Computed values

With PET-MAD, harmonic, on a structure that the potential relaxed and DFT didn't, we obtain for YScF<sub>6</sub> (space group P2<sub>1</sub>/m) a lowest optical phonon at Γ (negative if imaginary) by a learned potential of 39 cm⁻¹, a highest phonon at Γ without the LO shift by a learned potential of 639 cm⁻¹, a lowest phonon among the waves that double the cell (negative if imaginary) by a learned potential of 19 cm⁻¹, a most imaginary phonon (negative, or 0 if there is none) by a learned potential of 0 cm⁻¹, a top of the phonon spectrum by a learned potential of 642 cm⁻¹ and a mean phonon frequency by a learned potential of 285 cm⁻¹.

With PET-MAD, harmonic, on a structure that the potential relaxed and DFT didn't, we obtain for Cu<sub>6</sub>InP<sub>3</sub> (space group Pmm2) a lowest optical phonon at Γ (negative if imaginary) by a learned potential of 11 cm⁻¹, a highest phonon at Γ without the LO shift by a learned potential of 371 cm⁻¹, a lowest phonon among the waves that double the cell (negative if imaginary) by a learned potential of 5 cm⁻¹, a most imaginary phonon (negative, or 0 if there is none) by a learned potential of 0 cm⁻¹, a top of the phonon spectrum by a learned potential of 371 cm⁻¹ and a mean phonon frequency by a learned potential of 181 cm⁻¹.

With PET-MAD, harmonic, on a structure that the potential relaxed and DFT didn't, we obtain for AuWSe<sub>3</sub> (space group P2<sub>1</sub>/m) a lowest optical phonon at Γ (negative if imaginary) by a learned potential of 5 cm⁻¹, a highest phonon at Γ without the LO shift by a learned potential of 307 cm⁻¹, a lowest phonon among the waves that double the cell (negative if imaginary) by a learned potential of -12 cm⁻¹, a most imaginary phonon (negative, or 0 if there is none) by a learned potential of -12 cm⁻¹ and a top of the phonon spectrum by a learned potential of 307 cm⁻¹.

Calculations on CuMgMnPtSe<sub>4</sub> (space group P3m1) with PET-OMat, harmonic, on a structure that the potential relaxed and DFT didn't yield a lowest optical phonon at Γ (negative if imaginary) by a learned potential of 5 cm⁻¹, a highest phonon at Γ without the LO shift by a learned potential of 326 cm⁻¹, a lowest phonon among the waves that double the cell (negative if imaginary) by a learned potential of -52 cm⁻¹, a most imaginary phonon (negative, or 0 if there is none) by a learned potential of -52 cm⁻¹ and a top of the phonon spectrum by a learned potential of 326 cm⁻¹.